Computed values

Formula	Symmetry	Case	Theory	Result
fluorite-type PtAl$_2$	Fm$\bar{3}$m	uniaxial [111] strain of +2%	HSE06	density of states N(E) averaged over approximately E$_F$ ± 0.2 eV 0.320 states/eV per atom; mean carrier speed at the Fermi energy 12.23 10⁵ m/s; energy difference ΔE with respect to the unstrained lattice 3.479 meV atom⁻¹; σ (uniaxial, tension positive) 2.366 GPa
Rh$_5$Al$_3$	Cmmm	-0.5% biaxial strain parallel to (001)	GGA-PBEsol	density of states N(E) averaged over approximately E$_F$ ± 0.2 eV 0.639 states/eV per atom; energy difference ΔE with respect to the unstrained lattice 0.812 meV atom⁻¹; mean biaxial stress (tension positive) -1.830 GPa